DFT results

- Ba6SbI3Br2 (C2/m): r2SCAN+rVV10 Ba 5d partial density of states at the Fermi level per eV per Ba atom 0.88, Sb 5s partial density of states at the Fermi level per eV per Sb atom 0.012, Sb 5p partial density of states at the Fermi level per eV per Sb atom 0.083, I 5p partial density of states at the Fermi level per eV per I atom 0.045, Br 4p partial density of states at the Fermi level per eV per Br atom 0.034
- Sc2Bi (I4/mmm): r2SCAN Sc 3d partial density of states at the Fermi level per eV per Sc atom 0.94, Bi 6s partial density of states at the Fermi level per eV per Bi atom 0.003, Bi 6p partial density of states at the Fermi level per eV per Bi atom 0.061
- MgZrPd2Zn2 (P-3m1): r2SCAN Zr 4d partial density of states at the Fermi level per eV per Zr atom 1.76, Pd 4d partial density of states at the Fermi level per eV per Pd atom 0.25, Zn 3d partial density of states at the Fermi level per eV per Zn atom 0.011
- ZrTa2Te6 (C2/m): r2SCAN+rVV10 Zr 4d partial density of states at the Fermi level per eV per Zr atom 0.68, Ta 5d partial density of states at the Fermi level per eV per Ta atom 1.52, Te 5s partial density of states at the Fermi level per eV per Te atom 0.011, Te 5p partial density of states at the Fermi level per eV per Te atom 0.25
- Mg3Pt4Cu (P4/mmm): r2SCAN Pt 5d partial density of states at the Fermi level per eV per Pt atom 0.20, Cu 3d partial density of states at the Fermi level per eV per Cu atom 0.11
- La4SbAsS2 (P2/m): r2SCAN+rVV10 S 3p partial density of states at the Fermi level per eV per S atom 0.048
- LaCeNi2Ge4 (Amm2): r2SCAN La 5d partial density of states at the Fermi level per eV per La atom 0.49, La 4f partial density of states at the Fermi level per eV per La atom 0.079, Ce 5d partial density of states at the Fermi level per eV per Ce atom 0.48, Ce 4f partial density of states at the Fermi level per eV per Ce atom 1.33, Ni 3d partial density of states at the Fermi level per eV per Ni atom 0.49, Ge 4s partial density of states at the Fermi level per eV per Ge atom 0.035
- Ti8In2Sb (C2/m): r2SCAN Ti 3d partial density of states at the Fermi level per eV per Ti atom 0.59, In 5s partial density of states at the Fermi level per eV per In atom 0.011, In 5p partial density of states at the Fermi level per eV per In atom 0.17, Sb 5s partial density of states at the Fermi level per eV per Sb atom 0.007, Sb 5p partial density of states at the Fermi level per eV per Sb atom 0.075